Simulation summary

compound & symmetry & case & measured & method & result \\
\hline
h-WO$_3$ & P6/mmm, #191 & biaxially strained by +1% in the (11-20) plane & unstrained WO3 (P21/c): electron mass 0.9 m_e (298 K, approximate value) & HSE06 & electron effective mass 0.28 m0 \\
C$_2$H$_{10}$N$_2$S$_5$ & P2$_1$2$_1$2, #18 & - & - & r2SCAN+D3(BJ) & E$_{form}$ -0.21 eV atom⁻¹ \\
RbNaPb$_2$P$_2$ & P3m1, #156 & - & - & HSE06 & density 5.339 g cm⁻³; ⟨d$_{NN}$⟩ 2.849 Å; unit cell dimension a 4.124 Å; unit-cell edge length c 12.35 Å; mean first-shell distance at the P site 2.792 Å \\
Ti$_2$Cr$_6$C$_4$AsP$_3$ & Cm, #8 & keeping the Ti$_2$V$_6$C$_4$AsP$_3$ lattice & - & HSE06 & magnetic moment per atom 0.89 μB/atom \\
Co$_6$NiTa$_2$Ti$_2$ & P3m1, #156 & - & - & r2SCAN & E$_{form}$ -0.06 eV atom⁻¹ \\
Cr$_3$GaC$_2$ & P6$_3$/mmc, #194 & uniaxially strained by +0.5% along [11-20] & - & HSEsol & D(E) averaged from about 0.4 eV below to about 0.4 eV above E$_F$ 0.295 states/eV per atom; spin polarisation in the vicinity of the Fermi level 30.20 %; maximum site-projected spin moment 2.147 Bohr magnetons \\
RbK2Tl3I6 & C2/m & - & - & r2SCAN & E$_{form}$ -1.35 eV atom⁻¹ \\
Co$_2$PtPdNi$_4$ & Pmm2, #25 & - & - & EAM (force field) & minimum optical phonon frequency ω$_{min}$ at the Γ point (imaginary modes negative) 103.9 cm⁻¹ \\